Lu-doped layered hexagonal GaN (8.33% of cation sites, layers held flat), εxx = εyy = -3% referred to the wurtzite phase's (0001) plane, one SQS realization, Ga44Lu4N48 / r²SCAN+rVV10 / mean Bader charge of Ga 1.64 e / mean Bader charge of Lu 2.00 e / mean Bader charge of N -1.67 e
zinc blende Al0.67Sc0.33N doped with 50% Ga on the cation sites, cell and ions relaxed to zero stress, single Ga24Sc16Al8N48 SQS cell / r²SCAN+rVV10 / mean Bader charge of Ga 1.61 e / mean Bader charge of Sc 1.87 e / mean Bader charge of Al 2.48 e / mean Bader charge of N -1.85 e
P21/c ZrO2 with 3.12% of the cations replaced by Ga and 3.12% by Nb, cell and ions relaxed to zero stress, single Zr30GaNbO64 SQS cell / r²SCAN+rVV10 / mean Bader charge of Ga 2.02 e / mean Bader charge of Zr 2.68 e / mean Bader charge of Nb 2.87 e / mean Bader charge of O -1.33 e
NaCl-type GaN with 4.17% Ca and 4.17% Zr substitution on the cation sublattice, cell and ions relaxed to zero stress, single Ga44Ca2Zr2N48 SQS cell / r²SCAN+rVV10 / mean Bader charge of Ga 1.74 e / mean Bader charge of Zr 2.41 e / mean Bader charge of Ca 1.43 e / mean Bader charge of N -1.75 e
Sc-doped layered hexagonal GaN (41.7% of cation sites, layers held flat), εxx = εyy = -2% referred to the wurtzite phase's (0001) plane, one SQS realization, Ga28Sc20N48 / r²SCAN+rVV10 / mean Bader charge of Ga 1.67 e / mean Bader charge of Sc 1.86 e / mean Bader charge of N -1.75 e
P21/c monoclinic phase of Hf0.5Zr0.5O2 with Ga dopants at 6.25% of cation sites and charge-neutralizing O vacancies at 1.56% of sites, in-plane cell vectors of the polar phase's (001) plane scaled by +3% biaxial strain, own orientation of lowest energy, one special quasi-random Hf15Zr15Ga2O63 cell / r²SCAN+rVV10 / mean Bader charge of Ga 1.99 e / mean Bader charge of Hf 2.72 e / mean Bader charge of Zr 2.68 e / mean Bader charge of O -1.35 e
wurtzite GaN containing 25 at.% scandium relative to total cations, (0001) layer biaxially strained by -2%, one Ga36Sc12N48 quasirandom cell, no configurational averaging / r²SCAN+rVV10 / mean Bader charge of Ga 1.65 e / mean Bader charge of Sc 1.88 e / mean Bader charge of N -1.71 e
Ga-doped tetragonal (P42/nmc) ZrO2 with Ga on 12.5% of cation sites and compensating vacancies on 3.12% of O sites, in-plane cell vectors of the polar phase's (111) plane scaled by -2% biaxial strain, own orientation of lowest energy, one special quasi-random Zr28Ga4O62 cell / r²SCAN+rVV10 (remark: the tetragonal cell is distorted, and is tetragonal only on average) / mean Bader charge of Ga 1.97 e / mean Bader charge of Zr 2.69 e / mean Bader charge of O -1.34 e
layered hexagonal (held flat) GaN with Sc on 33.3% of the cation sites, clamped to the wurtzite phase's (0001) plane at -3% biaxial strain, one quasi-random Ga32Sc16N48 cell / r²SCAN+rVV10 / mean Bader charge of Ga 1.61 e / mean Bader charge of Sc 1.89 e / mean Bader charge of N -1.70 e